First-principles data

| formula | symmetry | method | bulk modulus [GPa] |
|---|---|---|---|
| Ni3GaSn2 | P6/mmm | DFT-r2SCAN | 131 |
| V4Mo2C5 | C2/m | DFT-r2SCAN | 234 |
| Cs2Pt3In5 | R-3m | r²SCAN+rVV10 | 35 |
| CsSrRu4As4 | Cmmm | DFT-r2SCAN | 67 |
| Nd9Pt26B10 | I4/mmm | DFT-r2SCAN | 167 |
| Rh5In3 | Cmmm | DFT-r2SCAN | 186 |
| Zr3Bi2N2 | R-3m | DFT-r2SCAN | 53 |
| ReTcC | P6_3mc | DFT-r2SCAN | 394 |
| ScNb3S6 | P6_322 | DFT-r2SCAN | 94 |
| Zn3BeS4 | Pmn2_1 | r²SCAN+rVV10 | 85 |
| LaAl(BO3)2 | R-3 | DFT-r2SCAN | 163 |
| Na14Li | I4/m | DFT-r2SCAN | 8 |